Calculated properties

r²SCANh run on La2MnVO6 (P21/c) finished: r2SCANh band gap = 1.30 eV, offset of the lowest direct bandgap above the fundamental bandgap with the r2SCANh hybrid functional = 0.00 eV
r²SCANh run on monoclinic K3NiO3 (#12) finished: r2SCANh band gap = 2.37 eV, offset of the lowest direct bandgap above the fundamental bandgap with the r2SCANh hybrid functional = 0.00 eV
r²SCANh run on orthorhombic FeV2SbO8 (#65) finished: r2SCANh band gap = 1.81 eV, offset of the lowest direct bandgap above the fundamental bandgap with the r2SCANh hybrid functional = 0.11 eV
r²SCANh run on tetragonal K2CuMnF6 (#139) finished: r2SCANh band gap = 1.43 eV, offset of the lowest direct bandgap above the fundamental bandgap with the r2SCANh hybrid functional = 0.24 eV
r²SCANh run on monoclinic CsMoP2Se7 (#5) finished: r2SCANh band gap = 1.79 eV, offset of the lowest direct bandgap above the fundamental bandgap with the r2SCANh hybrid functional = 0.10 eV
r²SCANh run on Cs2VCl5 (P4/mmm) finished: r2SCANh band gap = 2.43 eV, offset of the lowest direct bandgap above the fundamental bandgap with the r2SCANh hybrid functional = 0.07 eV